DFT results

hydroxylated monoclinic HfO2(-111), with 2.3 terminal OH and 2.3 bridging OH per nm², surface O atom (bonded to 3 Hf, and to C of the adsorbate; 1.5 Å below the adsorbate-free surface's top heavy atom) beside intact adsorbed CO2, coverage 0.76 per nm² / r2SCAN on r2SCAN+rVV10 geometries (remark: at best metastable, as a reacted form is lower) / net Bader charge of the oxygen atom in the ground state: -1.29 e / Bader charge on O in the core-hole state, including the charge of the hole: -0.77 e